Ruddlesden–Popper La2Ag2Ti3O10 was studied in r²SCAN shifted to the HSE06 gap, where its refractive index at long wavelengths equals 2.24, its electronic permittivity equals 5.01, its refractive index at 589 nm equals 2.31, its birefringence at long wavelengths equals 0.070, its birefringence at 589 nm equals 0.074 and its Abbe number equals 25. monoclinic Sb2OS2 in C2/m, #12 was studied in r²SCAN+rVV10 shifted to the HSE06 gap, where its refractive index at long wavelengths equals 2.96, its electronic permittivity equals 8.75, its refractive index at 589 nm equals 3.36, its birefringence at long wavelengths equals 0.342, its birefringence at 589 nm equals 0.446 and its onset of direct absorption at 1 per μm equals 1.96 eV. As measured, it has a refractive index of 2.74 (kermesite, at 589 nm, middle principal value). orthorhombic RbIn2Sn2Cl7 in Imm2, #44 was studied in r²SCAN+rVV10 shifted to the HSE06 gap, where its refractive index at long wavelengths equals 2.16, its electronic permittivity equals 4.67, its refractive index at 589 nm equals 2.41, its birefringence at long wavelengths equals 0.048, its birefringence at 589 nm equals 0.053 and its onset of direct absorption at 1 per μm equals 2.37 eV. Within r²SCAN+rVV10 shifted to the HSE06 gap, monoclinic BaPbGeS4 in P2_1/m, #11 is found to have a refractive index at long wavelengths of 2.46, an electronic permittivity of 6.07, a refractive index at 589 nm of 2.60, a birefringence at long wavelengths of 0.079, a birefringence at 589 nm of 0.077 and a Abbe number of 14. Within r²SCAN+rVV10 shifted to the HSE06 gap, triclinic Gd3CBr5 in P-1, #2 is found to have a refractive index at long wavelengths of 2.48, an electronic permittivity of 6.13, a refractive index at 589 nm of 2.55, a birefringence at long wavelengths of 0.105, a birefringence at 589 nm of 0.240 and an onset of direct absorption at 1 per μm of 1.12 eV. Within r²SCAN+rVV10 shifted to the HSE06 gap, orthorhombic BaLaAgTeSe2 in Cmcm, #63 is found to have a refractive index at long wavelengths of 2.58, an electronic permittivity of 6.63, a refractive index at 589 nm of 2.83, a birefringence at long wavelengths of 0.068, a birefringence at 589 nm of 0.112 and an onset of direct absorption at 1 per μm of 2.56 eV. CsAsPo2 in R-3m was studied in r²SCAN+rVV10 shifted to the HSE06 gap, where its refractive index at long wavelengths equals 4.51, its electronic permittivity equals 20.3, its refractive index at 589 nm equals 4.69, its birefringence at long wavelengths equals 1.141, its birefringence at 589 nm equals 0.418 and its onset of direct absorption at 1 per μm equals 0.66 eV. Within r²SCAN+rVV10 shifted to the HSE06 gap, GaBr2F in Pnna is found to have a refractive index at long wavelengths of 1.70, an electronic permittivity of 2.88, a refractive index at 589 nm of 1.73, a birefringence at long wavelengths of 0.132, a birefringence at 589 nm of 0.145 and a Abbe number of 33. Within r²SCAN shifted to the HSE06 gap+SOC, monoclinic Tl2U2O7 in C2/m, #12 is found to have a refractive index at long wavelengths of 2.11, an electronic permittivity of 4.44, a refractive index at 589 nm of 2.19, a birefringence at long wavelengths of 0.169, a birefringence at 589 nm of 0.173 and an onset of direct absorption at 1 per μm of 2.88 eV. trigonal CsTlZrF6 in P312, #149 was studied in r²SCAN shifted to the HSE06 gap, where its refractive index at long wavelengths equals 1.51, its electronic permittivity equals 2.28, its refractive index at 589 nm equals 1.53, its birefringence at long wavelengths equals 0.025, its birefringence at 589 nm equals 0.025 and its Abbe number equals 46. Bi2Se2S in R-3m was studied in r²SCAN+rVV10 shifted to the HSE06 gap, where its refractive index at long wavelengths equals 3.86, its electronic permittivity equals 14.9, its refractive index at 589 nm equals 5.14, its birefringence at long wavelengths equals 0.226, its birefringence at 589 nm equals 0.753 and its onset of direct absorption at 1 per μm equals 1.27 eV. Within r²SCAN shifted to the HSE06 gap, monoclinic ZnPuF6·3H2O in C2/c, #15 is found to have a refractive index at long wavelengths of 1.56, an electronic permittivity of 2.44, a refractive index at 589 nm of 1.58, a birefringence at long wavelengths of 0.039, a birefringence at 589 nm of 0.042 and a Abbe number of 48. tetragonal Li2MnTiO4 in I-4m2, #119 was studied in r²SCAN+U shifted to the HSE06 gap, where its refractive index at long wavelengths equals 2.20, its electronic permittivity equals 4.85, its refractive index at 589 nm equals 2.50, its birefringence at long wavelengths equals 0.093, its birefringence at 589 nm equals 0.074 and its onset of direct absorption at 1 per μm equals 2.30 eV. Within r²SCAN shifted to the HSE06 gap, Na3Ta3WN8 in R-3m is found to have a refractive index at long wavelengths of 2.86, an electronic permittivity of 8.18, a refractive index at 589 nm of 3.58, a birefringence at long wavelengths of 0.778, a birefringence at 589 nm of 1.484 and an onset of direct absorption at 1 per μm of 2.08 eV. Within r²SCAN shifted to the HSE06 gap, trigonal BaCa2O3 in P-3m1, #164 is found to have a refractive index at long wavelengths of 1.89, an electronic permittivity of 3.57, a refractive index at 589 nm of 1.93, a birefringence at long wavelengths of 0.005, a birefringence at 589 nm of 0.009 and a Abbe number of 32. Within r²SCAN shifted to the HSE06 gap, Ag3BiO3 in I41 is found to have a refractive index at long wavelengths of 2.57, an electronic permittivity of 6.58, a refractive index at 589 nm of 2.78, a birefringence at long wavelengths of 0.001, a birefringence at 589 nm of 0.003 and an onset of direct absorption at 1 per μm of 2.70 eV.